PBEsol+DMFT run on TiRh3In2 (space group P4/mmm) finished: max. long-lived d moment (PM state) = 0.083 μB, maximum equal-time d-shell moment = 1.523 μB
PBEsol+DMFT run on MgVN2 (magnesium vanadium nitride) (space group R-3m), (11-20) face, 8.7 Å thick film finished: max. long-lived d moment (PM state) = 0.783 μB, maximum equal-time d-shell moment = 1.771 μB, m*/m_band = 1.748
PBEsol+DMFT run on 1T-HfS2 (space group P-3m1), Mn substituting for Hf, 1 in 9 finished: max. long-lived d moment (PM state) = 3.281 μB, maximum equal-time d-shell moment = 3.498 μB
PBEsol+DMFT run on Hf2RhAl3 intermetallic (space group R-3m) finished: max. long-lived d moment (PM state) = 0.059 μB, maximum equal-time d-shell moment = 1.183 μB
PBEsol+DMFT run on Zr2Ni2Ag intermetallic (space group P4/mbm) finished: max. long-lived d moment (PM state) = 0.038 μB, maximum equal-time d-shell moment = 1.033 μB, m*/m_band = 1.070
PBEsol+DMFT run on FePtPdNi5 (space group P4/mmm), Zn substituting for Fe, 1 in 4 finished: max. long-lived d moment (PM state) = 2.617 μB, maximum equal-time d-shell moment = 2.813 μB
PBEsol+DMFT run on Hf2MnFeIr2Al2 (space group P-4m2) finished: max. long-lived d moment (PM state) = 2.190 μB, maximum equal-time d-shell moment = 2.720 μB
PBEsol+DMFT run on NbIr3 (space group Pm-3m), Sn substituting for Ir, 1 in 24 finished: max. long-lived d moment (PM state) = 0.040 μB, maximum equal-time d-shell moment = 1.694 μB